Q: What does LDA give for BaMn₂Ge₂ (I4/mmm)?
A: The magnetic moment is 0.78 μB per atom.

Q: What does r²SCAN give for Mo2Ni (I4/mcm) (-0.8% biaxial strain in the (001) plane)?
A: The electronic DOS in a window of about ±0.2 eV centered on the Fermi energy is 0.999 states/eV per atom, the strain energy is 2.597 meV atom⁻¹ and the average in-plane stress (tensile positive) is -3.587 GPa.